formula & system & theory & remark & result \\
\hline
chlorine-terminated Si0.5Ge0.5 (100) in the 2×1 reconstruction with singly capped dimer atoms & one impact of a neutral 25 eV Ar atom, incident along the normal, aimed at a point 0.1 Å from the highest atom, which is Cl, on a line that passes 0.10 Å from Cl 2.0 Å above the top and 0.75 Å from Ge at the top, slab at 0 K, depths below the host's highest atom, negative above it & r2SCAN molecular dynamics & one trajectory, not a mean & projectile's kinetic energy 1.2 fs into the simulation 25.01 eV; projectile's kinetic energy 7.1 fs into the simulation 24.93 eV; projectile's kinetic energy 13 fs into the simulation 23.94 eV; projectile's kinetic energy 19.3 fs into the simulation 17.55 eV; projectile's kinetic energy 25.9 fs into the simulation 3.97 eV; projectile's kinetic energy 38.2 fs into the simulation 0.62 eV \\
bare Ru(0001) & one impact of a neutral 5 eV O atom, incident along the normal, aimed at a point 0.1 Å from the highest Ru atom, on a line that passes 0.10 Å from Ru at the top and 1.48 Å from Ru 2.0 Å below the top, slab at 0 K, at the moment of the greatest force on the projectile & r2SCAN molecular dynamics & the total energy wasn't well conserved; one trajectory, not a mean & projectile kinetic energy E_k 0.42 eV \\
(0001) surface of graphite & one impact of a neutral 14 eV Ar atom, incident at 45° from the normal, on a line that passes 1.42 Å from C at the top and 0.43 Å from C at the top, slab at 0 K, depths below the host's highest atom, negative above it & r2SCAN molecular dynamics & one trajectory, not a mean & projectile's kinetic energy 47.4 fs into the simulation 5.78 eV; projectile's kinetic energy 59.7 fs into the simulation 5.92 eV; projectile's kinetic energy 71.8 fs into the simulation 5.98 eV; projectile's kinetic energy 83.9 fs into the simulation 6.05 eV; projectile's kinetic energy 107.9 fs into the simulation 6.07 eV; projectile's kinetic energy 119.9 fs into the simulation 6.07 eV \\
bare W(100) slab & one impact of a neutral 25 eV He atom, incident along the normal, on a line that passes 0.35 Å from W 1.5 Å below the top and 1.87 Å from W 3.1 Å below the top, slab at 0 K, depths below the host's highest atom, negative above it & r2SCAN molecular dynamics & one trajectory, not a mean & projectile's kinetic energy 11.1 fs into the simulation 3.19 eV; projectile's kinetic energy 13.3 fs into the simulation 17.10 eV; projectile's kinetic energy 18.5 fs into the simulation 18.63 eV; projectile's kinetic energy 22.6 fs into the simulation 21.89 eV; projectile's kinetic energy 26.5 fs into the simulation 22.32 eV; projectile's kinetic energy 30.5 fs into the simulation 22.42 eV \\
bare Mo(110) & one impact of a neutral 5 eV F atom, incident along the normal, aimed at a point 0.1 Å from the highest Mo atom, on a line that passes 0.10 Å from Mo at the top and 1.47 Å from Mo 2.1 Å below the top, slab at 0 K, depths below the host's highest atom, negative above it & r2SCAN molecular dynamics & the total energy wasn't well conserved; one trajectory, not a mean & projectile's kinetic energy 1.1 fs into the simulation 7.26 eV; projectile's kinetic energy 8.1 fs into the simulation 8.68 eV; projectile's kinetic energy 14.6 fs into the simulation 9.16 eV; projectile's kinetic energy 21.1 fs into the simulation 0.04 eV; projectile's kinetic energy 26.3 fs into the simulation 5.07 eV; projectile's kinetic energy 34.7 fs into the simulation 5.06 eV \\
bare Pt(111) slab & one impact of a neutral 14.3 eV Xe atom, incident at 45° from the normal, on a line that passes 1.84 Å from Pt at the top and 1.91 Å from Pt at the top, slab at 0 K, depths below the host's highest atom, negative above it & r2SCAN molecular dynamics & one trajectory, not a mean & projectile's kinetic energy 90.2 fs into the simulation 9.48 eV; projectile's kinetic energy 108.2 fs into the simulation 7.40 eV; projectile's kinetic energy 116.3 fs into the simulation 6.22 eV; projectile's kinetic energy 129.3 fs into the simulation 6.25 eV; projectile's kinetic energy 170.5 fs into the simulation 7.04 eV; projectile's kinetic energy 210.8 fs into the simulation 7.09 eV \\
Cl-terminated Si(100)-(2×1) (one Cl per dimer atom) & one impact of a neutral 25 eV Ar atom, incident along the normal, aimed at a point 0.1 Å from the highest Si atom, on a line that passes 0.75 Å from Cl 1.9 Å above the top and 0.10 Å from Si at the top, slab at 0 K, depths below the host's highest atom, negative above it & r2SCAN molecular dynamics & one trajectory, not a mean & projectile's kinetic energy 41.7 fs into the simulation 5.11 eV; projectile's kinetic energy 59.5 fs into the simulation 0.84 eV; projectile's kinetic energy 137.3 fs into the simulation 0.29 eV; projectile's kinetic energy 179.3 fs into the simulation 0.11 eV; projectile's kinetic energy 221.3 fs into the simulation 0.33 eV; projectile's kinetic energy 305.3 fs into the simulation 0.46 eV \\
bare monoclinic HfO2(-111) & one impact of a neutral 50 eV Ar atom, incident along the normal, aimed at a point 0.1 Å from the highest Hf atom, on a line that passes 1.69 Å from O at the top and 0.10 Å from Hf 0.9 Å below the top, slab at 0 K, depths below the host's highest atom, negative above it & r2SCAN molecular dynamics & the pseudopotentials make the closest collision's repulsion too high; one trajectory, not a mean & projectile's kinetic energy 0.8 fs into the simulation 50.02 eV; projectile's kinetic energy 5 fs into the simulation 50.04 eV; projectile's kinetic energy 9.2 fs into the simulation 49.95 eV; projectile's kinetic energy 13.4 fs into the simulation 49.00 eV; projectile's kinetic energy 17.7 fs into the simulation 41.08 eV; projectile's kinetic energy 22.8 fs into the simulation 2.25 eV \\
initially bare Cu(111), after adding 9.1 Cl per nm² & one impact of a neutral 25 eV Ar atom, incident along the normal, aimed at a point 0.1 Å from the middle of the widest gap between the top atoms, on a line that passes 0.09 Å from Cu 0.5 Å below the top and 1.39 Å from Cu 2.5 Å below the top, slab at 0 K, depths below the host's highest atom, negative above it & r2SCAN molecular dynamics & one trajectory, not a mean & projectile's kinetic energy 1.2 fs into the simulation 25.06 eV; projectile's kinetic energy 7.1 fs into the simulation 25.02 eV; projectile's kinetic energy 13 fs into the simulation 24.81 eV; projectile's kinetic energy 19 fs into the simulation 23.78 eV; projectile's kinetic energy 25.5 fs into the simulation 11.59 eV; projectile's kinetic energy 28.3 fs into the simulation 1.88 eV \\
MoS2 (monolayer) & one impact of a neutral 5 eV Cl atom, incident along the normal, on a line that passes 1.44 Å from S at the top and 1.89 Å from S at the top, slab at 0 K, depths below the host's highest atom, negative above it & r2SCAN molecular dynamics & one trajectory, not a mean & projectile's kinetic energy 89.7 fs into the simulation 1.96 eV; projectile's kinetic energy 108.2 fs into the simulation 2.14 eV; projectile's kinetic energy 127.2 fs into the simulation 1.89 eV; projectile's kinetic energy 147.3 fs into the simulation 1.74 eV \\
NH2- and NH-containing a-Si3N4 in a rearranged atomic configuration & one impact of a neutral 35 eV Ar atom, incident along the normal, aimed at a point 0.1 Å from the middle of the widest gap between the top atoms, on a line that passes 1.87 Å from H 2.1 Å below the top and 0.54 Å from N 3.1 Å below the top, slab at 0 K, at the moment of the greatest force on the projectile & r2SCAN molecular dynamics & the total energy wasn't well conserved; one trajectory, not a mean; a learned potential made the glass & projectile kinetic energy E_k 17.44 eV \\
rearranged form of amorphous SiO2 with F & one impact of a neutral 15 eV Ar atom, incident along the normal, aimed at a point 0.1 Å from the highest Si atom, on a line that passes 0.89 Å from F 0.8 Å above the top and 0.10 Å from Si 0.4 Å below the top, slab at 0 K, at the moment of the greatest force on the projectile & r2SCAN molecular dynamics & the total energy wasn't well conserved; one trajectory, not a mean; a learned potential made the glass & projectile kinetic energy E_k 7.71 eV \\